formula, system, functional, remark, result
a free-standing (100) film of 4 cation layers cut from anatase (I41/amd) TiO2, bare, r²SCAN+rVV10, not checked against measurements, average surface M–O_2c bond length 1.82 Å; average Bader charge on surface O atoms bonded to 2 cations -1.02 e; average surface M–O_3c bond length 1.98 Å; average Bader charge on surface O atoms bonded to 3 cations -1.24 e
"freestanding (011)-oriented HfO2 thin film 6 cation layers thick, cut from the ferroelectric orthorhombic Pca2_1 phase", "polar axis c, with 1 × (OH⁻ added on the positive face and H⁺ added on the negative face) per 37 Å² cell", r²SCAN+rVV10, not checked against measurements, average metal–oxygen bond distance for O bonded to 2 cations at the positively poled surface 1.98 Å; mean Bader charge of 2-coordinate oxygen at the positively polarised face -1.25 e; average metal–oxygen bond distance for O bonded to 3 cations at the positively poled surface 2.09 Å; mean Bader charge of 3-coordinate oxygen at the positively polarised face -1.29 e; average cation–OH bond length for 1-fold coordinated OH on the positive polar surface 1.93 Å; mean q_Bader of OH bound to 1 cation (P+ surface) -0.63 e
"free-standing Hf0.5Zr0.5O2 slab (parent phase: monoclinic P21/c, orientation: (110), cation layers: 12)", "Hf and Zr in alternate planes, bare", r²SCAN+rVV10, not checked against measurements, mean d(M–O_2c) on the higher-E_vac face 1.98 Å; mean QTAIM charge of O coordinated by 2 cations at the surface with the higher vacuum level -1.25 e; mean d(M–O_3c) on the higher-E_vac face 2.11 Å; mean QTAIM charge of O coordinated by 3 cations at the surface with the higher vacuum level -1.31 e
a free-standing (011) film of 8 cation layers cut from polar orthorhombic (Pca21) ZrO2, "polar axis c, in-plane lattice relaxed, with areas as cut, with 1 × (OH⁻ added on the positive face and H⁺ added on the negative face) per 38 Å² cell", r²SCAN+rVV10, not checked against measurements, average metal–oxygen bond distance for O bonded to 2 cations at the positively poled surface 1.99 Å; mean Bader charge of 2-coordinate oxygen at the positively polarised face -1.27 e; average metal–oxygen bond distance for O bonded to 3 cations at the positively poled surface 2.10 Å; mean Bader charge of 3-coordinate oxygen at the positively polarised face -1.30 e; average cation–OH bond length for 1-fold coordinated OH on the positive polar surface 1.94 Å; mean q_Bader of OH bound to 1 cation (P+ surface) -0.64 e